According to r²SCAN, NaSr2AuO4 [P4/mmm, no. 123] has a total magnetic moment per atom of 0.00 μ_B/atom.